Sn₃O₄F₄ (P2₁/c, No. 14) / DD-RSH-CAM with spin-orbit coupling / calculated band gap: 5.88 eV
Bi₁₅GdTe₁₅Se₁₆S (P1, No. 1) / r²SCAN+rVV10 / calculated band gap: 0.17 eV
PdCs₂Se₂ (P2₁/m, No. 11) / HSE06 / calculated band gap: 1.81 eV
Na₂TeO₂F₄ (P4₂/mnm, No. 136) / HSE06 / calculated band gap: 4.70 eV
InScBa₂TeSe₄ (Cmc2₁, No. 36) / r²SCAN+rVV10 / calculated band gap: 1.02 eV
SrCs₂SiO₄ (P2₁/m, No. 11) / HSE06 / calculated band gap: 5.24 eV
Mg3Nb2O8 (Cmce) / HSE06 / calculated band gap: 6.11 eV
Mg6ZnAlSbTe7 (Pmn21) / HSE06 / calculated band gap: 2.30 eV